Simulation summary

[ωB97X-D3(BJ)] gaseous Cu(acac)(py), name: (acetylacetonato)(pyridine)copper: Hirshfeld charge on the Cu atom = 0.31 e, Hirshfeld charge on the acetylacetonato ligand = -0.48 e, Hirshfeld charge on the pyridine ligand = 0.17 e
[ωB97X-D3(BJ)] gaseous Cu(nacnac)(C2H4)⁺, doublet, cation of: (N,N'-dimethyl-2,4-pentanediiminato)(ethylene)copper: Hirshfeld charge on the Cu atom = 0.45 e, Hirshfeld charge on the N,N'-dimethyl-2,4-pentanediiminato ligand = 0.50 e, Hirshfeld charge on the ethylene ligand = 0.05 e, Hirshfeld spin population on the Cu atom = 0.04, Hirshfeld spin population on the N,N'-dimethyl-2,4-pentanediiminato ligand = 0.96, Hirshfeld spin population on the ethylene ligand = 0.00